Computed values

compound; symmetry; system; theory; remark; result
peroxide defect formed by hole self-trapping (charge state +2) in a-InGaZnO₄; -; Fermi level at the conduction band minimum, against the perfect film; DD-PBE0; "a learned potential made the glass; not checked against measurements, and a related check on crystals missed"; standard deviation over sites at the top of the valence band of the formation energy (charge +2) 0.34 eV
Mg-doped polar orthorhombic HfO₂ (Pca2₁) with Mg on 3.12% of cation sites and charge-compensating vacancies on 1.56% of O sites; -; (111) layer under equibiaxial strain of +3%, one Hf₃₁MgO₆₃ special quasi-random cell, domain-wall-free switching with interchange of spacer and polar sublayers; DFT (PBEsol); "the same calculation in r2SCAN+rVV10 missed its lab check; another path to the same state is lower; real films switch at far lower fields"; "E_c (intrinsic, max. path slope, forward) 11.5 MV/cm; E_c,int from the path's maximum slope, backward direction 10.1 MV/cm"
gas-phase reaction e + RhCl(PF₃)₂ → PF₃⁺ + RhCl(PF₃) + 2e; -; -; B2GP-PLYP-D3(BJ)//ωB97X-D3(BJ); "not checked against measurements; a ground state's spin is unsure"; thermodynamic energy threshold E_thr at 0 K 13.55 eV
gaseous Al(SiH3)2; -; name: bis(silyl)aluminium; r²SCAN-D4//ωB97X-D3(BJ); not checked against measurements; "vertical ionization potential 7.32 eV; adiabatic ionization energy 6.53 eV; electron affinity (vertical) 1.11 eV; adiabatic electron affinity 1.71 eV; vertical electron detachment energy of the anion 2.17 eV"
clean (110) facet of W; -; "reaction HfCp(NMe2)3 → C11H22HfN3* + H* (by C-H scission; HfCp(NMe2)3 = (cyclopentadienyl)tris(dimethylamido)hafnium) at a full inhibitor layer of acetylacetone (enol) (bound by Hacac → C5H7O2* + ½ H2; 2.7 per nm²), 1.48 nm² of surface per supercell"; rev-vdW-DF2//r²SCAN+rVV10; "not checked against measurements; a product has no bond to the surface, and might desorb"; reaction energy with the products still adsorbed, referenced to the separated reactants 0.52 eV
4H-SiC; P63mc; Er on C's site, 4H polytype, quasi-cubic (k) C site, charge +2, 1 unpaired electron, Er relaxed off the site, no free-carrier scattering, 1e20 defects/cm³, averaged over directions; r²SCAN + T-matrix and Boltzmann transport; "this method missed its lab check on dopants that give free carriers; the defect's scattering is probably a little low; leaves out scattering by the defect's spin or reorientation"; "κ_L at 200 K 118 W m⁻¹ K⁻¹; κ_L at 400 K 71.5 W m⁻¹ K⁻¹; κ_L at 600 K 55.9 W m⁻¹ K⁻¹"
O-site F dopant in amorphous InGaZnO (In/Ga/Zn = 1/3/2); -; O site coordinated by one Ga (1.79 Å), two Zn (1.94, 2.10 Å) and one In (2.41 Å) in the pristine host, Fermi level at CBM, relative to ½F₂ and ½O₂; HSE06 (relaxed in HSE06); "a learned potential made the glass; not checked against measurements; one site in one model"; E_form, charge state +1 -0.56 eV
GaN(0001), with OH on three in four of the top Ga atoms and H2O on the rest, after adsorbing 5.7 HCl per nm²; -; removal of one surface atom as GaCl3(g), 1.05 nm² cell; HSE06//r²SCAN+rVV10; "not checked against measurements; a rebuilt layer, which a real surface needn't reach; an upper bound; the polar slab has an unscreened field; the starting surface has a lower form"; lowest removal energy found among the sites, with any ligands supplied by the surface 2.16 eV
bare bixbyite In2O3(111); -; reaction In* + 3 HCl(g) + 2 NH3(g) → In vacancy holding 3 H + InCl3(NH3)2(g) at a top In atom (originally bonded to 5 O), 1.78 nm² cell; RPBE//r²SCAN+rVV10; not checked against measurements; overall ΔE per removed atom -3.10 eV
BuSH adsorbed on β-Si3N4(0001) with 6.0 F and 6.0 NH per nm²; -; molecularly adsorbed at 0.67 per nm²; HSE06-D3//r²SCAN+rVV10; not checked against measurements; binding energy to the surface (negative if bound) -0.59 eV
HfO2/nitrided SiO2 on Si(001); -; "Si atom (bonded to 4 O at 1.59 to 1.67 Å; 1.9 Å into the amorphous SiO2 from the SiO2/HfO2 interface nearest the channel's upper face) in a stack"; PBEsol ΔSCF on HSE06 geometries; "atoms' shifts narrowly missed their lab check; one small model of the interface; the frozen core made Si's shifts 12% too large in test molecules; includes this model's interface dipole"; "ΔBE(Si 2p) vs. the mean in the Si interior 3.33 eV; ΔE_B(Si 2p, initial state) relative to the Si interior mean 1.37 eV; total minus initial-state Si 2p core-level shift (both relative to the mean line inside the Si) 1.96 eV"
adsorbed CH₄ on Mo(321) with preadsorbed C at 5.4 atoms/nm²; -; slab area 1.11 × 10⁻¹⁴ cm² per cell; rev-vdW-DF2; "the surface itself rearranges; the layer rearranges into a lower form than its reference; the layer has a lower arrangement that the search missed"; "shortest C–Mo bond length between adsorbate and surface 2.55 Å; length of the longest C-H bond within the adsorbed species 1.12 Å"
gas-phase reaction TaEtF4 → TaEtF3 + F; -; -; a collision-limit estimate on ωB97M-V//PBE0-D3(BJ); not checked against measurements; "upper bound on log10(k∞/s⁻¹) at 200 °C -47.2; upper bound on log10(k∞/s⁻¹) at 300 °C -35.9; upper bound on log10(k∞/s⁻¹) at 400 °C -28.0"
Mg_Ga-H complex near the a-HfO₂/a-InGa₃Zn₂O₈ interface; -; 2.9 angstroms inside the InGa₃Zn₂O₈ (amorphous) from interface 1; HSE06 hybrid DFT; "one site in one model; not checked against measurements"; "detachment energy of hydrogen as a free atom, with the charge state staying at +1 4.43 eV; detachment energy of hydrogen as a free atom, with the charge state staying at 0 4.81 eV; E_bind of H (isolated-atom reference, positive = stable against loss of the atom), E_F at the amorphous InGa₃Zn₂O₈ VBM 5.81 eV; binding energy of H relative to a free H atom (positive if bound), Fermi level at midgap of amorphous InGa₃Zn₂O₈ 4.81 eV; H binding energy with E_F at the conduction band edge of a-InGa₃Zn₂O₈ (free-atom reference, positive = bound) 3.47 eV"
anatase TiO₂(101) without adsorbates; -; reaction Ti(acac)* + Hacac(g) → Ti(acac)2* + H* (on O) at a top Ti atom (originally bonded to 5 O), periodic surface cell, 1.55 nm² in area; r²SCAN+rVV10; "not checked against measurements; a state may be metastable"; reaction energy ΔE for taking up the ligand -1.06 eV
H-terminated Ge(110) except at the reaction site; -; "reaction SiH2CH3* → SiH* + CH4(g) (elimination from an adsorbed fragment; the group's CH3 leaves with one of its own H atoms) at two bonded surface atoms (Ge-SiH2CH3 and Ge-H), slab model with a 1.36 nm² lateral cell"; rev-vdW-DF2//r²SCAN+rVV10; not checked against measurements; "energy change of reaction, final state = separated products 1.48 eV; reaction energy with products still adsorbed 1.36 eV; product desorption energy 0.12 eV"